| crystal | theory | remark | result |
|---|---|---|---|
| Ga₃Ru/a-HfO₂ stack | r²SCAN | a learned potential made the glass | metal work function after separation from the dielectric 4.24 eV; ideal work of separation with unrelaxed surfaces 1.07 J/m2 |
| Ni/a-HfO₂ stack | r²SCAN | a learned potential made the glass | metal work function after separation from the dielectric 4.34 eV; ideal work of separation with unrelaxed surfaces 2.05 J/m2 |
| SbTa on amorphous HfO2 | r²SCAN | a learned potential made the glass | metal work function after separation from the dielectric 4.52 eV; ideal work of separation with unrelaxed surfaces 0.394 J/m2 |
| NbZr/a-Al₂O₃ stack | r²SCAN | a learned potential made the glass | metal work function after separation from the dielectric 3.42 eV; ideal work of separation with unrelaxed surfaces 3.59 J/m2 |
| Ba/a-HfSiO₄ stack | r²SCAN | a learned potential made the glass | metal work function after separation from the dielectric 2.28 eV |
| MnTi on amorphous ZrO2 | r²SCAN | a learned potential made the glass | metal work function after separation from the dielectric 3.64 eV; ideal work of separation with unrelaxed surfaces 4.02 J/m2 |
| V3Bi on amorphous HfSiO4 | r²SCAN | a learned potential made the glass | metal work function after separation from the dielectric 4.21 eV; ideal work of separation with unrelaxed surfaces 0.277 J/m2 |
| Cd3Ti on amorphous HfO2 | r²SCAN | a learned potential made the glass | metal work function after separation from the dielectric 3.52 eV; ideal work of separation with unrelaxed surfaces 1.67 J/m2 |
| Tl₃Ir/a-Al₂O₃ stack | r²SCAN | a learned potential made the glass | metal work function after separation from the dielectric 3.44 eV; ideal work of separation with unrelaxed surfaces 0.317 J/m2 |
| AlCo/a-ZrO₂ stack | r²SCAN | a learned potential made the glass | metal work function after separation from the dielectric 4.18 eV; ideal work of separation with unrelaxed surfaces 2.41 J/m2 |
| V₃Os/a-Al₂O₃ stack | r²SCAN | a learned potential made the glass | metal work function after separation from the dielectric 3.94 eV; ideal work of separation with unrelaxed surfaces 2.72 J/m2 |
| CrNb/a-HfO₂ stack | r²SCAN | a learned potential made the glass | metal work function after separation from the dielectric 3.76 eV; ideal work of separation with unrelaxed surfaces 3.04 J/m2 |
| CdZr/a-HfO₂ stack | r²SCAN | a learned potential made the glass | metal work function after separation from the dielectric 3.49 eV; ideal work of separation with unrelaxed surfaces 2.10 J/m2 |
| AuZr/a-Al₂O₃ stack | r²SCAN | a learned potential made the glass | metal work function after separation from the dielectric 3.66 eV; ideal work of separation with unrelaxed surfaces 2.01 J/m2 |
| Pt₃Zr/a-ZrO₂ stack | r²SCAN | a learned potential made the glass | metal work function after separation from the dielectric 4.32 eV; ideal work of separation with unrelaxed surfaces 2.25 J/m2 |
| Hf₃Sc/a-Al₂O₃ stack | r²SCAN | a learned potential made the glass | metal work function after separation from the dielectric 3.22 eV; ideal work of separation with unrelaxed surfaces 4.50 J/m2 |